{"formula": "ordered MgTe0.5S0.5", "sg": "R3m", "xc": "r2SCAN+rVV10 and r2SCAN", "largest thickness-shear coupling k² [%]": 2.8, "thin-film piezo coefficient e31f (max.) [C/m²]": 0.22, "maximum energy harvesting figure of merit [GPa]": 0.79}